DFT results

DD-r2SCANH with spin-orbit coupling gives Cd₅ZnO₆ (C2/m) a DD-r2SCANH minimum direct gap minus fundamental gap of 0.03 eV.
DD-r2SCANH with spin-orbit coupling predicts that BaBi₂O₄ (C2/m) has a DD-r2SCANH minimum direct gap minus fundamental gap of 0.11 eV.